Simulation summary

## Ni2AlAs (Pmn21, no. 31)
PET-OMat-S (machine-learned potential) results
bulk modulus B0: 129 GPa

## lithium hydroxide (P4/nmm, no. 129), neutral H interstitial (H_i), 48-atom simulation cell
r2SCAN+D3(BJ) results
largest displacement of a host atom: 1.786 angstrom

## thallium(I) iodide, thin (110)-oriented layer, ca. 15 Å thick, outermost thallium exchanged for rubidium
DFT (LDA) results
valence band maximum below the vacuum level: 4.70 eV

## Al5PAs2Sb2 (Cm, no. 8), Sn substitutional on Sb (SnSb) (site 1 of 2), substitution level 1/6
DFT-HSE06 results
remark: doubtful
total spin moment per cell: 0.000 Bohr magnetons
maximum local spin moment: 0.000 Bohr magnetons